Calculated properties

crystal	space group	theory	cohesive energy by AFQMC [eV per atom]	share of the cohesive energy that comes from correlation [%]
Cs2KSbBr6	Fm-3m	AFQMC on cohesion (with the RPA's size correction)	2.884	37
K₂P	R3̄m, No. 166	AFQMC on cohesion (with the RPA's size correction)	2.10	58.6
Nowotny–Juza LiZnAs	-	AFQMC on cohesion (with the RPA's size correction)	2.59	47
TlAuS₂	P4/mbm, No. 127	AFQMC on cohesion (with the RPA's size correction)	3.169	64
ordered Ga₀.₅Al₀.₅N	P3m1, No. 156	AFQMC on cohesion (with the RPA's size correction)	5.206	39
CrVO4-type InPO₄	-	AFQMC on cohesion (with the RPA's size correction)	5.11	39.1
ScAlCO	P6₃mc, No. 186	AFQMC on cohesion (with the RPA's size correction)	6.379	31
NaBC	P6₃/mmc, No. 194	AFQMC on cohesion (with the RPA's size correction)	4.96	30
Rb₂Te₅	C2/m, No. 12	AFQMC on cohesion (with the RPA's size correction)	2.526	62
wolframite-type MgWO₄	-	AFQMC on cohesion (with the RPA's size correction)	6.153	44
Rb₂SnCl₆	Fm3̄m, No. 225	AFQMC on cohesion (with the RPA's size correction)	3.245	33
Na₃AsS₄	I4̄3m, No. 217	AFQMC on cohesion (with the RPA's size correction)	3.26	43